First-principles data

crystal & symmetry & case & functional & remark & formation energy with Fermi level in mid gap [eV] \\
\hline
zirconium triselenide (ZrSe$_{3}$) & P2$_{1}$/m, no. 11 & Cl dopant on a Se site, site 2e at 0.74 0.25 0.45, in the growth that favours it most & r2SCAN+rVV10 with HSE06 band edges & further charges may be stable & 0.47 \\
Ag$_{2}$MgSiS$_{4}$ & I$\bar{4}$, no. 82 & Mg-on-Ag antisite defect, site 2a at 0 0 0, in the growth that favours it most & r2SCAN with HSE06 band edges & - & 0.81 \\
strontium peroxide (SrO$_{2}$) & C2/c, no. 15 & F dopant on an O site, in equilibrium with the phases into which the crystal would decompose & r2SCAN with HSE06 band edges & - & 0.46 \\
Sr$_{2}$Bi$_{2}$O$_{5}$ & P2$_{1}$/m, no. 11 & Cl dopant on an O site, site 4f at 0.19 0.51 0.93, in the growth that favours it most & r2SCAN with HSE06 band edges & - & 1.49 \\